Within r²SCAN, Co at the Si position in TaSi2 (tantalum disilicide) (space group P3212, trigonal) (1/18 substitution) is found to have a substitutional energy of 1.15 eV.

Within PET-MAD-S 1.6 (machine-learned potential), Al at the In position (site 2 of 4) in ordered BaIn2.5Ga1.5 (space group C222, orthorhombic) (1/15 substitution) is found to have a substitutional energy of 0.40 eV.

Li substituting for Mg in MgZn2S2Te (space group Imm2) (1 in 5) was studied in HSE (remark: doubtful: it includes the strain energy of another functional's geometry), where its substitutional energy equals 0.85 eV.

In at the Al position (4-fold site) in Sr2Pt4CuAl3 (space group P-4m2, tetragonal) (1/12 substitution) was studied in MS0 (remark: doubtful: it includes the strain energy of another functional's geometry), where its substitutional energy equals 0.65 eV.

Within HSE, As at the N position in VTi3C3N (space group R3m, rhombohedral) (1/4 substitution) is found to have a substitutional energy of 5.16 eV.

Within HSE, P at the S position in ordered CuAlS0.5Te1.5 (space group C2, monoclinic) (1/4 substitution) (remark: doubtful: it includes the strain energy of another functional's geometry) is found to have a substitutional energy of 1.85 eV.

Within r²SCAN, S substituting for Te in Cu2ZnAlTe4 (space group I-42m) (1 in 16) is found to have a substitutional energy of -0.63 eV.

Within r²SCAN, Cu at the Mg position in magnesium aluminium oxide spinel (space group Fd-3m, cubic) (1/8 substitution) (remark: doubtful: the run may have ended in a false, metastable or unconverged electronic or spin state) is found to have a substitutional energy of 5.47 eV.

Al at the Si position in K2SiP2 (space group Ibam, orthorhombic) (1/6 substitution) was studied in PET-OMAD-S (machine-learned potential), where its substitutional energy equals 0.10 eV.

P substituting for Te (site 2 of 2) in Ge6SSe3Te2 (space group P3m1) (1 in 6) was studied in r²SCAN, where its substitutional energy equals 0.46 eV.

Mg at the In position in Ag5ZnIn (space group P4/mmm, tetragonal) (1/4 substitution) was studied in HSE (remark: doubtful: it includes the strain energy of another functional's geometry), where its substitutional energy equals -0.36 eV.

Au at the Zn position (site 2 of 2) in Ti12AgZn3 (space group P4/mmm, tetragonal) (1/6 substitution) was studied in r²SCAN+SOC (remark: doubtful: it includes the strain energy of another functional's geometry), where its substitutional energy equals -0.69 eV.

La at the Ba position in Ba2BiI (space group R-3m, rhombohedral) (1/14 substitution) was studied in MS-PBEl (remark: doubtful: it includes the strain energy of another functional's geometry), where its substitutional energy equals 0.87 eV.

Within r²SCAN, Sn at the Ti position in hexagonal titanium diboride (1/8 substitution) is found to have a substitutional energy of 7.93 eV.

Co at the Mo position in La2MoO6 (space group I41/acd, tetragonal) (1/4 substitution) was studied in r²SCAN+rVV10 (remark: doubtful: it includes the strain energy of another functional's geometry), where its substitutional energy equals 7.93 eV.

Ti at the Sc position in Sc4Zr (space group C2/m, monoclinic) (1/24 substitution) was studied in r²SCAN, where its substitutional energy equals 0.30 eV.

Within r²SCAN+SOC, Nb substituting for Zr (site 2 of 3) in Zr3W3Al2C4 (space group P3m1) (1 in 12) (remark: doubtful: it includes the strain energy of another functional's geometry) is found to have a substitutional energy of 0.43 eV.

Within HSE, Te at the Se position in ordered PdSe0.5S1.5 (space group P21, monoclinic) (1/4 substitution) (remark: doubtful: it includes the strain energy of another functional's geometry) is found to have a substitutional energy of 0.17 eV.

Within MACE-MPA-0 (machine-learned potential), Os at the Fe position (9-fold site) in Fe3Al4 (space group I4/mmm, tetragonal) (1/15 substitution) is found to have a substitutional energy of 0.04 eV.

Within r²SCAN, Bi at the vanadium position (site 1 of 9) in V9Te8 (space group P1, triclinic) (1/18 substitution) (remark: doubtful) is found to have a substitutional energy of -1.91 eV.

Co at the Cu position in AuCu3 (space group P63/mmc, hexagonal) (1/18 substitution) was studied in BEEF-vdW (remark: doubtful: it includes the strain energy of another functional's geometry), where its substitutional energy equals 0.66 eV.

Ag at the Ti position in Ti2MoSb (space group P4/mmm, tetragonal) (1/16 substitution) was studied in SevenNet-l3i5 (machine-learned potential), where its substitutional energy equals 1.31 eV.

In substituting for Ga in Mg2Zn3Ga4 (space group Fmmm) (1 in 16) was studied in GGA-PBEsol, where its substitutional energy equals 0.18 eV.

Zr at the Cu position in chalcopyrite CGSe (1/8 substitution) was studied in PET-OMat-S (machine-learned potential), where its substitutional energy equals 0.75 eV.

Within WC, Si at the Mo position in Mo2Ga2C (space group P63/mmc, hexagonal) (1/16 substitution) (remark: doubtful: it includes the strain energy of another functional's geometry) is found to have a substitutional energy of 2.57 eV.

Within r²SCAN, Nb at the Zn position (site 2 of 4) in 8H-zinc monosulfide (1/24 substitution) (remark: doubtful) is found to have a substitutional energy of 2.66 eV.

Within GGA-PBEsol, K at the La position in BaLaAl2O6 (space group Fm-3m, cubic) (1/4 substitution) is found to have a substitutional energy of 7.81 eV.

Cd at the Au position (10-fold site) in PdAu6 (space group P4/mmm, tetragonal) (1/24 substitution) was studied in r²SCAN+SOC (remark: doubtful: it includes the strain energy of another functional's geometry), where its substitutional energy equals -0.78 eV.

Within r²SCAN+D3(BJ), Se at the As position (site 2 of 6) in In4Ga3As6Sb (space group Cm, monoclinic) (1/18 substitution) (remark: doubtful) is found to have a substitutional energy of 0.11 eV.

Within GGA-PBEsol, Fe at the Ru position (site 1 of 2) in TiTaRu2 (space group Cmmm, orthorhombic) (1/12 substitution) is found to have a substitutional energy of 0.36 eV.

Within optB88-vdW, Hf at the Al position (site 2 of 2) in D022 vanadium trialuminide (1/27 substitution) (remark: doubtful: it includes the strain energy of another functional's geometry) is found to have a substitutional energy of 1.38 eV.

Cd at the Al position (site 2 of 2) in Ti12NiAl3 (space group P4/mmm, tetragonal) (1/6 substitution) was studied in HSE, where its substitutional energy equals 1.32 eV.